Computed values

When Zr₃AlC (Pm3̄m) is calculated with PET-MAD-S 1.6 (machine-learned potential) (remark: without LO-TO splitting), the top optical phonon is 592 cm⁻¹. When Y₂ScPt₆Pd₃ (C2/m) (+0.75% (010) biaxial strain) is calculated with PET-MAD-S 1.6 (machine-learned potential) (remark: without LO-TO splitting), the top optical phonon is 210 cm⁻¹.